Simulation summary

monoclinic zirconia, Cr substitutional on Zr, charge -1, spin 3/2, about C1 symmetry, nucleus: Zr with 7 O at 2.05 to 2.31 Å, 3.3 Å from the atom with the most spin by HSE06 (remark: hardly checked against measurements for such a metal; the isotropic part is numerically unsure by about 3 MHz; the isotropic part lacks core polarization) => isotropic ⁹¹Zr hyperfine coupling a -2.63 MHz
ordered Hf0.5Zr0.5O2 (Pc), Al substitutional on Hf next to a F substitutional on O, polar orthorhombic phase, Hf and Zr in alternate (001) planes, charge -1, spin 1/2, on the O site with 2 Hf and 1 Zr at a mean 2.11 Å, about C1 symmetry, nucleus: Zr with 7 O at 2.07 to 2.26 Å, 3.52 Å from the atom with the most spin by DD-PBE0 on HSE06 geometries (remark: hardly checked against measurements for such a metal; much of the isotropic part may be the PAW potential's error; the isotropic part is numerically unsure by about 3 MHz; the orbital term is left out, and may be large; the isotropic part lacks core polarization) => isotropic ⁹¹Zr hyperfine coupling a -17.1 MHz